monoclinic RbHSe (space group P2_1/m); DFT-PBEsol; wavenumber of the lowest-lying optical phonon at the Brillouin zone centre (negative if imaginary) 24.21 cm⁻¹; ε_∞ (isotropic average) 3.212; orientationally averaged refractive index in the long-wavelength limit 1.792
tetragonal Pt4Mo (space group I4/m), -0.5% biaxial strain in the (001) plane; PET-OMat-S (machine-learned potential); wavenumber of the lowest-lying optical phonon at the Brillouin zone centre (negative if imaginary) 109.4 cm⁻¹